Calculated properties

Formula, Space group, Case, Functional, G0W0 quasiparticle energy of the lowest unoccupied d level measured from EC (r2SCAN start) [eV]
rhombohedral IrSc6O12, "R-3, #148", start: r²SCAN, spin-polarised G0W0 from r2SCAN, 0.00
spinel CdFe2O4, Fd-3m, start: r²SCAN, spin-polarised G0W0 from r2SCAN, 0.00
monoclinic MnCeSr2O6, "P2_1/c, #14", start: r²SCAN, spin-polarised G0W0 from r2SCAN, 0.00
LiLa2FeO6, R-3, start: r²SCAN, spin-polarised G0W0 from r2SCAN, 0.00